First-principles data

Within r²SCAN+U+rVV10, copper magnesium chloride (Cu5MgCl12) in C2/m is found to have a Bader partial charge averaged over Cu sites of 1.01 e, a Bader partial charge averaged over Mg sites of 1.73 e and a Bader partial charge averaged over Cl sites of -0.57 e.
Within r²SCAN+U, Cs4U3Si4O17 in Cm is found to have a Bader partial charge averaged over Cs sites of 0.89 e, a Bader partial charge averaged over U sites of 2.85 e, a Bader partial charge averaged over Si sites of 3.32 e and a Bader partial charge averaged over O sites of -1.49 e.
Within DFT-r2SCAN, CaSc2In3 intermetallic in P4/mmm is found to have a Bader partial charge averaged over Ca sites of 1.28 e, a Bader partial charge averaged over Sc sites of 1.35 e and a Bader partial charge averaged over In sites of -1.33 e.
Ni3S2 in R32 was studied in DFT-r2SCAN, where its Bader partial charge averaged over Ni sites equals 0.43 e and its Bader partial charge averaged over S sites equals -0.64 e.
Y6NiRh5 intermetallic in Cmmm was studied in DFT-r2SCAN, where its Bader partial charge averaged over Y sites equals 1.59 e, its Bader partial charge averaged over Ni sites equals -1.25 e and its Bader partial charge averaged over Rh sites equals -1.66 e.
vanadium chromium gallium carbide (VCrGaC) in P-3m1 was studied in DFT-r2SCAN, where its Bader partial charge averaged over V sites equals 1.21 e, its Bader partial charge averaged over Cr sites equals 1.00 e, its Bader partial charge averaged over Ga sites equals -0.54 e and its Bader partial charge averaged over C sites equals -1.67 e.
Within DFT-r2SCAN, Er2Fe2Si2C in C2/m is found to have a Bader partial charge averaged over Er sites of 1.65 e, a Bader partial charge averaged over Fe sites of -0.17 e, a Bader partial charge averaged over Si sites of -0.74 e and a Bader partial charge averaged over C sites of -1.48 e.
Within r²SCAN+rVV10, LuPS4 in P-1 is found to have a Bader partial charge averaged over Lu sites of 2.00 e, a Bader partial charge averaged over P sites of 1.59 e and a Bader partial charge averaged over S sites of -0.90 e.
Within DFT-r2SCAN, YNiIr2Al4 intermetallic in R-3m is found to have a Bader partial charge averaged over Y sites of 1.61 e, a Bader partial charge averaged over Ni sites of -0.94 e, a Bader partial charge averaged over Ir sites of -3.70 e and a Bader partial charge averaged over Al sites of 1.68 e.
Within DFT-r2SCAN, PtSn2 in Pnnm is found to have a Bader partial charge averaged over Pt sites of -1.19 e and a Bader partial charge averaged over Sn sites of 0.60 e.
Within r²SCAN+U, Cu2Ti3Sb(PO4)6 in R3 is found to have a Bader partial charge averaged over Cu sites of 0.82 e, a Bader partial charge averaged over Ti sites of 2.40 e, a Bader partial charge averaged over Sb sites of 3.27 e, a Bader partial charge averaged over P sites of 3.91 e and a Bader partial charge averaged over O sites of -1.48 e.
Pt2Ag3Zn4 intermetallic in C2/m was studied in DFT-r2SCAN, where its Bader partial charge averaged over Pt sites equals -0.90 e, its Bader partial charge averaged over Ag sites equals -0.06 e and its Bader partial charge averaged over Zn sites equals 0.49 e.
Within r²SCAN+rVV10, HfTeS4 in P2/m is found to have a Bader partial charge averaged over Hf sites of 2.23 e, a Bader partial charge averaged over Te sites of 1.31 e and a Bader partial charge averaged over S sites of -0.88 e.
Within DFT-r2SCAN, rubidium sodium osmium oxide (RbNaOs2O8) in C2/m is found to have a Bader partial charge averaged over Rb sites of 0.91 e, a Bader partial charge averaged over Na sites of 0.91 e, a Bader partial charge averaged over Os sites of 2.60 e and a Bader partial charge averaged over O sites of -0.88 e.
lanthanum rhodium zinc silicide (La2Rh3ZnSi4) in P-4m2 was studied in DFT-r2SCAN, where its Bader partial charge averaged over La sites equals 1.56 e, its Bader partial charge averaged over Rh sites equals -1.23 e, its Bader partial charge averaged over Zn sites equals 0.06 e and its Bader partial charge averaged over Si sites equals 0.13 e.
Ca2Ga3Al4Ge in P-4m2 was studied in DFT-r2SCAN, where its Bader partial charge averaged over Ca sites equals 1.40 e, its Bader partial charge averaged over Ga sites equals -1.92 e, its Bader partial charge averaged over Al sites equals 1.15 e and its Bader partial charge averaged over Ge sites equals -1.64 e.
Within DFT-r2SCAN, YMg2Al6 intermetallic in P6/mmm is found to have a Bader partial charge averaged over Y sites of 1.29 e, a Bader partial charge averaged over Mg sites of 1.55 e and a Bader partial charge averaged over Al sites of -0.73 e.
Within DFT-r2SCAN, MgHfZn3 intermetallic in Cmcm is found to have a Bader partial charge averaged over Mg sites of 1.49 e, a Bader partial charge averaged over Hf sites of 1.32 e and a Bader partial charge averaged over Zn sites of -0.93 e.
Within DFT-r2SCAN, calcium lanthanum cobalt phosphide (Ca3LaCo8P8) in P4/mmm is found to have a Bader partial charge averaged over Ca sites of 1.38 e, a Bader partial charge averaged over La sites of 1.55 e, a Bader partial charge averaged over Co sites of 0.06 e and a Bader partial charge averaged over P sites of -0.78 e.
Within DFT-r2SCAN, hafnium titanium nitride (HfTiN2) in P63/mmc is found to have a Bader partial charge averaged over Hf sites of 2.20 e, a Bader partial charge averaged over Ti sites of 1.59 e and a Bader partial charge averaged over N sites of -1.89 e.
Within DFT-r2SCAN, Fe2Pt5Ga intermetallic in Pbam is found to have a Bader partial charge averaged over Fe sites of 0.97 e, a Bader partial charge averaged over Pt sites of -0.56 e and a Bader partial charge averaged over Ga sites of 0.86 e.
La2CoGa2 intermetallic in C2/m was studied in DFT-r2SCAN, where its Bader partial charge averaged over La sites equals 1.14 e, its Bader partial charge averaged over Co sites equals -0.53 e and its Bader partial charge averaged over Ga sites equals -0.88 e.
Within DFT-r2SCAN, Mg2Pt3Al intermetallic in P-3m1 is found to have a Bader partial charge averaged over Mg sites of 1.64 e, a Bader partial charge averaged over Pt sites of -1.78 e and a Bader partial charge averaged over Al sites of 2.08 e.
Within DFT-r2SCAN, SrLaMg2Ru intermetallic in P4/mmm is found to have a Bader partial charge averaged over Sr sites of 1.14 e, a Bader partial charge averaged over La sites of 0.83 e, a Bader partial charge averaged over Mg sites of 0.83 e and a Bader partial charge averaged over Ru sites of -3.64 e.
sodium osmium nitride (Na3OsN2) in P21/c was studied in DFT-r2SCAN, where its Bader partial charge averaged over Na sites equals 0.83 e, its Bader partial charge averaged over Os sites equals 0.32 e and its Bader partial charge averaged over N sites equals -1.41 e.
Within r²SCAN+U, manganese(II) tellurite in Pnma is found to have a Bader partial charge averaged over Mn sites of 1.56 e, a Bader partial charge averaged over Te sites of 2.33 e and a Bader partial charge averaged over O sites of -1.30 e.
Within r²SCAN+rVV10, cobalt rhodium selenide (Co3RhSe8) in C2/m is found to have a Bader partial charge averaged over Co sites of 0.53 e, a Bader partial charge averaged over Rh sites of 0.27 e and a Bader partial charge averaged over Se sites of -0.23 e.
Within DFT-r2SCAN, lithium cerium manganese sulfide (Li3Ce2MnS6) in C2/m is found to have a Bader partial charge averaged over Li sites of 0.91 e, a Bader partial charge averaged over Ce sites of 1.93 e, a Bader partial charge averaged over Mn sites of 1.29 e and a Bader partial charge averaged over S sites of -1.31 e.
Within DFT-r2SCAN, silver scandium sulfide (AgScS2) in R3m is found to have a Bader partial charge averaged over Ag sites of 0.45 e, a Bader partial charge averaged over Sc sites of 1.86 e and a Bader partial charge averaged over S sites of -1.16 e.
Within r²SCAN+rVV10, potassium scandium zirconium telluride (K2Sc2ZrTe6) in C2/m is found to have a Bader partial charge averaged over K sites of 0.80 e, a Bader partial charge averaged over Sc sites of 1.70 e, a Bader partial charge averaged over Zr sites of 1.86 e and a Bader partial charge averaged over Te sites of -1.14 e.
C24H10Br2F8N4 in P-1 was studied in r²SCAN+rVV10, where its Bader partial charge averaged over C sites equals 0.33 e, its Bader partial charge averaged over H sites equals 0.07 e, its Bader partial charge averaged over N sites equals -0.88 e, its Bader partial charge averaged over Br sites equals 0.11 e and its Bader partial charge averaged over F sites equals -0.68 e.
Within DFT-r2SCAN, nickel indium hafnium sulfide (NiInHfS3) in P-1 is found to have a Bader partial charge averaged over Ni sites of 0.44 e, a Bader partial charge averaged over In sites of 0.76 e, a Bader partial charge averaged over Hf sites of 2.15 e and a Bader partial charge averaged over S sites of -1.12 e.